Calculated properties

DFT-r2SCAN predicts that Ba<sub>8</sub>AuZn<sub>2</sub> in C2/m has an absolute value of eQV_zz/h at the zinc nucleus of 4.16 MHz and a max. NQR freq. (Zn) of 1.21 MHz. DFT-r2SCAN predicts that BaAu<sub>2</sub>In<sub>2</sub> in C2/m has an absolute value of eQV_zz/h at the gold nucleus of 273 MHz and a max. NQR freq. (Au) of 149 MHz. DFT-r2SCAN gives La<sub>2</sub>IrPd<sub>3</sub>Ge<sub>4</sub> in P-4m2 an absolute value of eQV_zz/h at the iridium nucleus of 174 MHz and a max. NQR freq. (Ir) of 87.0 MHz. DFT-r2SCAN gives Sc<sub>2</sub>Ir<sub>2</sub>Zn in Immm an absolute value of eQV_zz/h at the iridium nucleus of 810 MHz and a max. NQR freq. (Ir) of 437 MHz. DFT-r2SCAN predicts that CaAuGa in Pnma has an absolute value of eQV_zz/h at the gold nucleus of 256 MHz and a max. NQR freq. (Au) of 132 MHz. DFT-r2SCAN predicts that La<sub>3</sub>Ru<sub>2</sub>Au in P4/mmm has an absolute value of eQV_zz/h at the gold nucleus of 27.5 MHz and a max. NQR freq. (Au) of 13.8 MHz. DFT-r2SCAN gives BaAu<sub>6</sub>Al in R-3m an absolute value of eQV_zz/h at the gold nucleus of 162 MHz and a max. NQR freq. (Au) of 81.2 MHz. DFT-r2SCAN predicts that V<sub>2</sub>Ir<sub>2</sub>Pd in P4/mbm has an absolute value of eQV_zz/h at the iridium nucleus of 85.6 MHz, a max. NQR freq. (Ir) of 43.3 MHz, a V<sub>zz</sub> at the Pd nucleus of -0.43 ×10²¹ V/m², a palladium electric field gradient (EFG) asymmetry parameter of 0.00, an absolute value of eQV_zz/h at the palladium nucleus of 6.80 MHz and a max. NQR freq. (Pd) of 2.04 MHz. r²SCAN+rVV10 gives CsHgRhCl<sub>6</sub> in P312 an absolute value of eQV_zz/h at the mercury nucleus of 81.3 MHz and a max. NQR freq. (Hg) of 40.7 MHz. DFT-r2SCAN gives LaAu in Cmcm an absolute value of eQV_zz/h at the gold nucleus of 242 MHz and a max. NQR freq. (Au) of 125 MHz. DFT-r2SCAN gives MnIrP in Pnma an absolute value of eQV_zz/h at the iridium nucleus of 166 MHz and a max. NQR freq. (Ir) of 83.4 MHz. DFT-r2SCAN predicts that Ti<sub>2</sub>Rh<sub>5</sub>Ir in Pbam has an absolute value of eQV_zz/h at the iridium nucleus of 139 MHz and a max. NQR freq. (Ir) of 69.9 MHz. r²SCAN+rVV10 gives HgOsO<sub>4</sub> in C2/c an absolute value of eQV_zz/h at the osmium nucleus of 115 MHz and a max. NQR freq. (Os) of 62.9 MHz. DFT-r2SCAN gives Sr<sub>2</sub>Cu<sub>4</sub>AuGe<sub>3</sub> in P-4m2 an absolute value of eQV_zz/h at the gold nucleus of 255 MHz and a max. NQR freq. (Au) of 128 MHz. r²SCAN+rVV10 gives PdAu<sub>2</sub>Bi<sub>4</sub> in C2/m an absolute value of eQV_zz/h at the gold nucleus of 64.1 MHz and a max. NQR freq. (Au) of 37.0 MHz. DFT-r2SCAN gives Ti<sub>8</sub>Mo<sub>2</sub>Os in C2/m an absolute value of eQV_zz/h at the osmium nucleus of 172 MHz and a max. NQR freq. (Os) of 91.0 MHz. DFT-r2SCAN gives Na<sub>2</sub>IrH<sub>2</sub>F<sub>8</sub> in C2/m an absolute value of eQV_zz/h at the iridium nucleus of 707 MHz and a max. NQR freq. (Ir) of 353 MHz. DFT-r2SCAN gives La<sub>5</sub>Mn<sub>2</sub>B<sub>6</sub> in R-3m an absolute value of eQV_zz/h at the boron nucleus of 0.492 MHz and a max. NQR freq. (B) of 0.247 MHz. DFT-r2SCAN gives BaAuAlGe<sub>2</sub> in I4mm an absolute value of eQV_zz/h at the gold nucleus of 95.9 MHz and a max. NQR freq. (Au) of 47.9 MHz. DFT-r2SCAN gives BaIrCuGa in R3m an absolute value of eQV_zz/h at the iridium nucleus of 565 MHz and a max. NQR freq. (Ir) of 282 MHz. DFT-r2SCAN gives V<sub>2</sub>Co<sub>2</sub>Ir<sub>2</sub>ZnAl in P-4m2 an absolute value of eQV_zz/h at the iridium nucleus of 44.3 MHz and a max. NQR freq. (Ir) of 22.2 MHz. DFT-r2SCAN gives LaIrPtP<sub>2</sub> in P4/nmm an absolute value of eQV_zz/h at the iridium nucleus of 113 MHz and a max. NQR freq. (Ir) of 56.7 MHz. DFT-r2SCAN predicts that BaPdPt<sub>2</sub>In<sub>4</sub> in R-3m has an absolute value of eQV_zz/h at the palladium nucleus of 2.54 MHz, a max. NQR freq. (Pd) of 0.761 MHz, a V<sub>zz</sub> at the Pt nucleus of 2.50 ×10²¹ V/m² and a platinum electric field gradient (EFG) asymmetry parameter of 0.00. DFT-r2SCAN gives La6NiAu2 in P21/c an absolute value of eQV_zz/h at the gold nucleus of 210 MHz and a max. NQR freq. (Au) of 111 MHz. DFT-r2SCAN gives MgAu<sub>4</sub>Zn<sub>3</sub> in P4/mmm an absolute value of eQV_zz/h at the gold nucleus of 44.0 MHz and a max. NQR freq. (Au) of 23.4 MHz. DFT-r2SCAN predicts that CrGeOS in P1 has an absolute value of eQV_zz/h at the germanium nucleus of 76.9 MHz, a max. NQR freq. (Ge) of 12.5 MHz, a V<sub>zz</sub> at the O nucleus of -7.35 ×10²¹ V/m², an oxygen electric field gradient (EFG) asymmetry parameter of 0.66, an absolute value of eQV_zz/h at the oxygen nucleus of 4.55 MHz and a max. NQR freq. (O) of 1.27 MHz. r²SCAN+rVV10 predicts that NiIrSe<sub>4</sub> in C2/m has an absolute value of eQV_zz/h at the iridium nucleus of 189 MHz and a max. NQR freq. (Ir) of 96.8 MHz. DFT-r2SCAN predicts that Ni6Au2NS in R-3m has an absolute value of eQV_zz/h at the gold nucleus of 41.2 MHz and a max. NQR freq. (Au) of 20.6 MHz. DFT-r2SCAN gives CaAuIn<sub>5</sub> in P4/mmm an absolute value of eQV_zz/h at the gold nucleus of 36.3 MHz and a max. NQR freq. (Au) of 18.2 MHz. r²SCAN+rVV10 gives Rb<sub>2</sub>HgCl<sub>2</sub>F<sub>2</sub> in I4/mmm an absolute value of eQV_zz/h at the mercury nucleus of 152 MHz and a max. NQR freq. (Hg) of 76.0 MHz. DFT-r2SCAN predicts that Ca<sub>3</sub>AuSn<sub>3</sub>Ge<sub>2</sub> in P-62m has an absolute value of eQV_zz/h at the gold nucleus of 79.7 MHz and a max. NQR freq. (Au) of 39.8 MHz. DFT-r2SCAN gives RhPtAuIn in Pmmm an absolute value of eQV_zz/h at the gold nucleus of 133 MHz and a max. NQR freq. (Au) of 66.4 MHz.